Formula, Case, Theory, Remark, Result
"missing O atom with N added, near the boundary of amorphous Al2O3 on amorphous In3GaZn2O8", 0.6 Å from interface 2 on the amorphous In3GaZn2O8 side, HISS, one site in one model; a lower structure may be missing; not checked against measurements, "E_bind of N (isolated-atom reference, positive = stable against loss of the atom), E_F at the amorphous In3GaZn2O8 CBM 5.89 eV"
O vacancy with added N near the interface of SiO2 on Si3N4, 0.2 Å from interface 1 on the amorphous Si3N4 side, DFT (r2SCAN), one site in one model; the carrier is trapped on other atoms nearby; not checked against measurements, "energy gain on capture of a free N atom (positive if bound) without change of the charge state -1 7.28 eV; E_bind of N (isolated-atom reference, positive = stable against loss of the atom), E_F at the amorphous Si3N4 CBM 7.28 eV"
Se vacancy with added N near the interface of amorphous HfO2 on monolayer WSe2, "1L-WSe2 side of interface 1, defect-interface separation 1.6 Å", r2SCAN+rVV10, one site in one model; not checked against measurements, energy gain on capture of a free N atom (positive if bound) without change of the charge state 0 6.61 eV; energy gain on capture of a free N atom (positive if bound) without change of the charge state -1 7.39 eV; binding energy (positive if bound) relative to a free N atom (Fermi level at the VBM of monolayer WSe2) 6.61 eV; binding energy (positive if bound) relative to a free N atom (Fermi level at mid-gap of monolayer WSe2) 7.12 eV; binding energy (positive if bound) relative to a free N atom (Fermi level at the CBM of monolayer WSe2) 7.39 eV
"missing O atom with N added, near the boundary of amorphous SiO2 on amorphous InGaZnO4", 0.8 Å from interface 1 on the amorphous InGaZnO4 side, DFT (r2SCAN), one site in one model; not checked against measurements, energy gain on capture of a free N atom (positive if bound) without change of the charge state +1 4.33 eV; energy gain on capture of a free N atom (positive if bound) without change of the charge state 0 5.39 eV
an O vacancy with added N near the interface of amorphous Al2O3 on amorphous InGaZn4O7, 1.0 Å into the amorphous InGaZn4O7 from interface 1, hybrid DFT (HSE06), one site in one model; includes a wider rearrangement of the stack; not checked against measurements, energy gain on capture of a free N atom (positive if bound) without change of the charge state +1 4.12 eV
an O vacancy with added N near the interface of amorphous HfO2 on amorphous InGa3Zn2O8, 0.2 Å into the amorphous HfO2 from interface 1, hybrid DFT (HSE06), one site in one model; includes a wider rearrangement of the stack; a lower structure may be missing; the passivant doesn't stay bonded at the defect; not checked against measurements, "dissociation energy for release of a free N atom, E_F = E_VBM of a-InGa3Zn2O8 7.68 eV; binding energy E_b referenced to an isolated N atom, positive for a bound state, for the Fermi level at the middle of the amorphous InGa3Zn2O8 band gap 4.82 eV"
"missing O atom with N added, near the boundary of amorphous Al2O3 on amorphous InGaZnO4", 0.4 Å from interface 2 on the amorphous Al2O3 side, DFT (r2SCAN), one site in one model; includes a wider rearrangement of the stack; not checked against measurements, energy gain on capture of a free N atom (positive if bound) without change of the charge state +1 4.14 eV
"missing O atom with N added, near the boundary of amorphous HfO2 on amorphous In3GaZn2O8", 2.9 Å from interface 1 on the amorphous In3GaZn2O8 side, DFT (r2SCAN), one site in one model; includes a wider rearrangement of the stack; a lower structure may be missing; its depth differs with its charge; not checked against measurements, "dissociation energy for release of a free N atom, E_F = E_VBM of a-In3GaZn2O8 2.21 eV"
"missing O atom with N added, near the boundary of amorphous HfO2 on amorphous In2O3", 2.4 Å from interface 1 on the amorphous In2O3 side, HISS, one site in one model; a lower structure may be missing; includes a wider rearrangement of the stack; not checked against measurements, "energy gain on capture of a free N atom (positive if bound) without change of the charge state +2 1.63 eV; dissociation energy for release of a free N atom, E_F = E_VBM of a-In2O3 6.29 eV; binding energy E_b referenced to an isolated N atom, positive for a bound state, for the Fermi level at the middle of the amorphous In2O3 band gap 3.33 eV; E_bind of N (isolated-atom reference, positive = stable against loss of the atom), E_F at the amorphous In2O3 CBM 2.51 eV"
"missing O atom with N added, near the boundary of amorphous Al2O3 on amorphous InGa3Zn2O8", 0.4 Å from interface 2 on the amorphous Al2O3 side, HISS, one site in one model; a nearby site is lower; a lower state of another sort isn't counted; not checked against measurements, energy gain on capture of a free N atom (positive if bound) without change of the charge state 0 5.05 eV
"missing O atom with N added, near the boundary of amorphous HfO2 on amorphous InGaZn4O7", 1.0 Å from interface 1 on the amorphous HfO2 side, DFT (r2SCAN), one site in one model; the defect moves or rebonds away from this site; a lower structure may be missing; includes a wider rearrangement of the stack; not checked against measurements, "energy gain on capture of a free N atom (positive if bound) without change of the charge state +2 1.63 eV; binding energy E_b referenced to an isolated N atom, positive for a bound state, for the Fermi level at the middle of the amorphous InGaZn4O7 band gap 1.63 eV"
O vacancy–N complex near the amorphous Al2O3/bixbyite In2O3(001) interface, 0.1 Å from interface 1 on the amorphous Al2O3 side, hybrid DFT (HSE06), one site in one model; a nearby site is lower; a lower state of another sort isn't counted; a lower structure may be missing; includes a wider rearrangement of the stack; not checked against measurements, energy gain on capture of a free N atom (positive if bound) without change of the charge state +2 3.45 eV